Simulation summary

chalcopyrite-type ZnSiP$_2$ | r²SCAN | m$_e$* 0.35 m0; vs observed: electron mass 0.11 m_e (300 K, Hall effect)
orthorhombic SnH$_3$BrClF [Pnma, #62] | HSE06+D3(BJ) (remark: doubtful: it includes the strain energy of another functional's geometry) | formation energy -0.36 eV per atom
4H-SnS2 [P63mc], -2% uniaxial strain along [11-20] | DD-r²SCANH | strong optical absorption onset E$_{onset}$ at 10 μm⁻¹ 3.584 eV | reflectivity R(λ = 589 nm) 20.91 % | n(589 nm) 2.686 | absorption index k at 589 nm 0.000 | n(193 nm) 3.240 | absorption index k at 193 nm 1.626; vs observed: unstrained SnS2 (P-3m1): refractive index 2.16 (along c)
L11 CuPt [R$\bar{3}$m, #166], uniaxial strain ε = -1% along [11$\bar{2}$0] | LDA | density of electronic states g(E) within roughly 0.2 eV on either side of the Fermi level 0.405 states/eV per atom | average Fermi velocity 7.699 10⁵ m/s | energy difference ΔE with respect to the unstrained lattice 1.319 meV per atom | uniaxial stress (+ tensile, − compressive) -3.127 GPa